Computed values

## trigonal Lu₃TeS₂ (P3̄m1, #164)
r2SCAN+SOC results
formation energy: -1.79 eV per atom